Within r²SCAN, the V_Al–P complex in cubic Mo3Al intermetallic (space group Pm-3n, cubic) (P next to 12 Mo) (remark: not checked against measurements) is found to have an Eb of interstitial P to the vacancy (no ZPE, Eb > 0 for attraction) of 7.95 eV and an interstitial P–vacancy binding energy including zero-point energy (positive = attractive) of 7.98 eV. The Hf_{Si}–Hf_{Si} pair in alpha-quartz SiO2 (charge +1, spin 1/2, about C1 symmetry, nucleus: Hf with 6 O at 1.90 to 2.84 Å, part of the defect, 2.14 Å from the atom with the most spin) was studied in PBEsol on HSE06 geometries (remark: the isotropic part lacks core polarization), where its ¹⁷⁷Hf Fermi contact hyperfine interaction equals -29.5 MHz and its axial part (A∥ − A_iso)/2 of the ¹⁷⁷Hf hyperfine tensor equals -0.17 MHz. Within HSE, the Ca_{Hf}–C_{O} pair in monoclinic HfO2 (in its lowest form at each charge) (remark: the supercell may bias an open shell's anisotropy; not checked against measurements) is found to have a CTL (0/-1) referenced to the valence band edge, cell volume changed hydrostatically by -1.5% of 3.471 eV, a CTL (0/-1) referenced to the valence band edge, cell volume changed hydrostatically by +1.5% of 3.446 eV, a (0/-1) charge transition level above the VBM at -2% biaxial strain in the (001) plane of 3.746 eV, a (0/-1) charge transition level above the VBM at +2% biaxial strain in the (001) plane of 3.267 eV, a thermodynamic transition level ε(0/-1) relative to the valence band maximum, uniaxial stress along [100] giving -1% strain of 3.485 eV and a thermodynamic transition level ε(0/-1) relative to the valence band maximum, uniaxial stress along [100] giving +1% strain of 3.426 eV. An In atom (bonded to 6 O at 2.16 to 2.57 Å) in In-Ga-Zn oxide (amorphous, 5:1:3 metal atomic ratio) (defect-free, quenched sample 6) was studied in LAK on r2SCAN geometries (remark: such values missed their lab check, which had only other elements; a learned potential made the glass), where its ¹¹⁵In C_Q equals -142 MHz. Within HSE06-D3(BJ)//r2SCAN+rVV10, the etch step (*Ge)3GeH + Cl2(g) → (*Ge)2GeHCl + *GeCl (Cl2 breaking the Ge-Ge back bond) on Ge(111) surface with each topmost Ge atom bonded to one H atom (1.25 nm² cell) (remark: not checked against measurements; a ligand bridges two atoms, which the equation doesn't show; other bonds change too) is found to have a reaction energy from separated reactants to product of -0.58 eV. Within PBEsol on HSE06 geometries, W on Ga's site in wurtzite GaN (space group P63mc) (charge +2, spin 1/2, about Cs symmetry, nucleus: Ga with 4 N at 1.93 to 2.03 Å, 3.28 Å from the atom with the most spin) is found to have an e²qQ/h for ⁶⁹Ga of 23.2 MHz and a ∫(ρ↑ − ρ↓) dV over the atom's Voronoi cell of 0.019 electrons. An O atom (of a hydroxyl; neighbours Zn at 2.00 Å (which has 5 O), In at 2.26 Å (4 O); H at 0.965 Å; 0.97 Å from the defect) at interstitial H (charge -1; as a hydroxyl; nearest metals Ga at 2.4 Å, Zn at 2.4 Å, In at 2.7 Å, Ga at 3.0 Å and Ga at 3.0 Å) in In-Ga-Zn oxide (amorphous, 1:3:2 metal atomic ratio) was studied in r2SCAN ΔSCF (remark: a learned potential made the glass; metals trap two of the electrons, and in HSE06 such forms are almost never as stable as charge +1; without the cell's charged background, about 0.2 eV higher per unit of positive charge), where its O 1s binding energy relative to the average for oxygen in the defect-free film equals 0.63 eV. Within ωB97M-V/SMD//B3LYP-D4, the aqueous cleavage of the Si-O bond of Si(C6H5)(OH)2-OSiH3 (a cluster model of a low-k film or a silane's monolayer) by F⁻ (3 further explicit waters, etchant at 1 mol/L, associative path) (remark: this method missed its lab check) is found to have a reactant complex (RC) electronic energy relative to infinitely separated reactants of -68.4 kJ mol⁻¹, a relative electronic energy of TS1 (Si–F bond forming, separated reactants = 0) of -48.8 kJ mol⁻¹, an electronic energy ΔE of the addition intermediate referenced to the free reactants of -53.3 kJ mol⁻¹, an electronic energy ΔE of the second TS (rupture of the Si–O bond) measured from the separated reactants of -25.1 kJ mol⁻¹ and an electronic energy of the post-reaction complex with respect to the separated reactants of -46.7 kJ mol⁻¹. Within r²SCAN, oxygen interstitial close to the amorphous HfO2/amorphous In2O3 interface (2.3 Å into the amorphous In2O3 from interface 2, bonded to 1 In + 1 O at charge +2, bonded to 3 In at charge -2) (remark: one site in one model; the glass itself may hold the carrier; not converged with the cell's size; the same calculation in HSE06 missed its lab check) is found to have a defect level (+1/0) above EV of a-In2O3 of 0.54 eV. Within r²SCAN, the H_{i}–Va_{Ge} pair in hexagonal GeO2 (charge -3, C1 symmetry, local vibrational mode: the 2nd highest of 3, a bend or wag of H across its bond to O) is found to have a KE(defect H)/KE(mode) of 0.96, a fraction of the mode's kinetic energy on one O atom 1.05 Å from the defect H atom of 0.03 and a vibration angle of the defect's H atom with respect to the c-axis of 85 deg. The H_{i}–Cl_{C} pair in 4H-SiC (on the hexagonal site of C, net spin 1 μB at charge +1 and 0 μB at charge 0, in a metastable form at charge +1) was studied in DD-r2SCAN (remark: such values missed their lab check), where its vertical emission energy for recombination of a conduction band electron with the defect in charge state +1 equals 0.41 eV, its vertical excitation energy from the defect level to the CBM, initial charge state 0 equals 1.30 eV, its vertical photoluminescence energy for hole capture at charge 0 equals 2.20 eV and its vertical photoionization energy for hole emission from charge state +1 equals 3.09 eV. cyclo-C(CH3)CH2CH2CH2CH adsorbed on Ir(100) was studied in optB88-vdW//rev-vdW-DF2 (remark: the same calculation in rev-vdW-DF2 missed its lab check on binding energies), where its Gibbs adsorption energy within the harmonic approximation at 200 °C and 10 Pa equals -0.42 eV, its Gibbs adsorption energy within the harmonic approximation at 300 °C and 10 Pa equals -0.13 eV and its Gibbs adsorption energy within the harmonic approximation at 400 °C and 10 Pa equals 0.16 eV. Hf0.5Zr0.5O2 (polar orthorhombic, No. 29) doped with Sc and P on 6.25% and 6.25% of the cation sites respectively (stress-free, one quasi-random Hf14Zr14Sc2P2O64 cell, single domain, axis 1 the long one and 3 along the polarization as counted from fluorite) was studied in r2SCAN+rVV10 (remark: not checked against measurements; linear only in small strains), where its elastic modulus C44 equals 82 GPa, its elastic modulus C55 equals 70 GPa and its elastic modulus C66 equals 103 GPa. An O atom (neighbours Ga at 1.87 Å (which has 4 O), Ga at 1.88 Å (4 O), Zn at 1.91 Å (4 O)) in low-density amorphous InGaZnO4 (4.75 g/cm³) (defect-free, quenched sample 5, 1 eV broadening, energy scale calibrated to ZnO's measured peak) was studied in LAK with a full core hole on r2SCAN geometries (remark: not checked against measurements; a learned potential made the glass), where its oxygen K-edge photoabsorption cross section at peak 1 of 2 equals 1.30 Mb and its O K-edge XAS intensity at the top of peak 2 of 2 (as a cross section) equals 0.87 Mb. Within HSE06 on r2SCAN geometries, an O atom (bonded to 1 In and 3 Ga; 3.17 Å from the defect) at interstitial H (charge -1; as a hydroxyl; nearest metals Ga at 2.3 Å, Ga at 2.5 Å, Ga at 2.6 Å, Ga at 2.7 Å and Ga at 2.7 Å) in amorphous indium-gallium oxide (1:5 In:Ga) (remark: such values missed their lab check; a learned potential made the glass; metals trap two of the electrons, and in HSE06 such forms are almost never as stable as charge +1; includes a lasting rearrangement of the glass) is found to have a ¹⁷O quadrupole coupling C_Q (eQV_zz/h) of 2.51 MHz. Within r²SCAN, an In atom (bonded to 4 O and 1 H; to 6 O without the defect; 2.01 Å from the defect) at an O vacancy with one H 4.4 Å away (charge +1; as H on metal; the missing O was bonded to 1 In and 2 Ga; the metals nearest to the vacant site are Ga at 2.1 Å, Ga at 2.5 Å, In at 2.7 Å, In at 3.1 Å and Ga at 3.2 Å) in amorphous indium-gallium oxide (2:1 In:Ga) (remark: not checked against measurements; a learned potential made the glass; without the cell's charged background, about 0.2 eV higher per unit of positive charge; with the core hole its sign may differ) is found to have an initial-state In 1s core-level binding energy shift relative to the In average in the defect-free film of 0.34 eV and an initial-state In 1s core-level shift (CLS) from the same atom's binding energy in the pristine structure of 0.44 eV.